{"formula": "LuAgSe2", "sg": "P-421m", "xc": "PBEsol", "wavenumber of the lowest-lying optical phonon at the Brillouin zone centre (negative if imaginary) [1/cm]": 43.81}
{"formula": "Ag2CdSiSSe3", "sg": "Cm", "xc": "MACE-MPA-0 (machine-learned potential)", "wavenumber of the lowest-lying optical phonon at the Brillouin zone centre (negative if imaginary) [1/cm]": 32.35}
{"formula": "hexagonal VPtGa", "sg": "P6₃/mmc", "xc": "PBEsol", "remark": "not the ground state; doubtful", "wavenumber of the lowest-lying optical phonon at the Brillouin zone centre (negative if imaginary) [1/cm]": -75.02}
{"formula": "tetragonal Mn₄Pd₅", "sg": "I4/mmm", "xc": "PET-OMat-S (machine-learned potential)", "remark": "not the ground state", "wavenumber of the lowest-lying optical phonon at the Brillouin zone centre (negative if imaginary) [1/cm]": 67.48}
{"formula": "half-Heusler MgCuSb", "sg": "F-43m", "case": "+1.5% biaxial strain in the (001) plane", "xc": "PET-OMat-S (machine-learned potential)", "wavenumber of the lowest-lying optical phonon at the Brillouin zone centre (negative if imaginary) [1/cm]": 145.3}
{"formula": "Ca2TeF2", "sg": "P-3m1", "xc": "PBEsol", "wavenumber of the lowest-lying optical phonon at the Brillouin zone centre (negative if imaginary) [1/cm]": 124.4, "direction-averaged optical dielectric constant": 4.300, "mean long-wavelength refractive index": 2.074}
{"formula": "Rh3AgCu4", "sg": "P2/m", "xc": "PET-OMat-S (machine-learned potential)", "wavenumber of the lowest-lying optical phonon at the Brillouin zone centre (negative if imaginary) [1/cm]": 80.92}
{"formula": "trigonal SrRuTeO₆", "sg": "P312", "xc": "PBEsol", "wavenumber of the lowest-lying optical phonon at the Brillouin zone centre (negative if imaginary) [1/cm]": 125.9}
{"formula": "TiInCl6", "sg": "R-3", "xc": "SevenNet-l3i5 (machine-learned potential)", "wavenumber of the lowest-lying optical phonon at the Brillouin zone centre (negative if imaginary) [1/cm]": 74.54}
{"formula": "hexagonal Zr₆RuGa₂", "sg": "P6̄2m", "xc": "HSE06", "wavenumber of the lowest-lying optical phonon at the Brillouin zone centre (negative if imaginary) [1/cm]": 100.6}
{"formula": "tetragonal Fe₂MnB₂", "sg": "P4/mbm", "xc": "SevenNet-0 (machine-learned potential)", "remark": "doubtful: it relaxed to a cell whose proportions differ from the given one's by over 8%", "wavenumber of the lowest-lying optical phonon at the Brillouin zone centre (negative if imaginary) [1/cm]": 127.9}
{"formula": "rhombohedral ordered ScSe₀.₂S₀.₈", "sg": "R3̄m", "xc": "PBEsol", "wavenumber of the lowest-lying optical phonon at the Brillouin zone centre (negative if imaginary) [1/cm]": 95.10}